Calculations on AlBeYO4 in Pnma, #62 with HSE06 hybrid DFT yield a computed E_gap of 6.59 eV. With HSE06 hybrid DFT, we obtain for CdLiCsSe2 in I-4m2, #119 a computed E_gap of 2.67 eV. With HSE06 hybrid DFT, we obtain for KCuTiSe2S in Cmcm a computed E_gap of 0.38 eV. Calculations on Zn2Be4Na3K3P6 in C2/m, #12 with r2SCAN meta-GGA yield a computed E_gap of 1.54 eV. With r²SCAN+rVV10, we obtain for InBrCl2 in P4_2/mnm, #136 a computed E_gap of 2.36 eV. Calculations on Hf3C2Bi2 in R-3m, #166 with r²SCAN+D4 yield a computed E_gap of 0.00 eV. Calculations on W2Si2SeS7 in Pc, #7 with an optimally tuned hybrid with spin-orbit coupling yield a computed E_gap of 2.21 eV. With HSE06+D3, we obtain for Sn3NiSb4 in I-42m, #121 a computed E_gap of 0.00 eV.